SnBi [Pm-3m, No. 221] by r²SCAN → energy of formation 0.23 eV/atom